Simulation summary

According to DFT-r2SCAN, NaSb (P4/mmm) (wavelength: 288, thickness: 10) has a reflectance difference between polarizations at 288 nm of 6 points.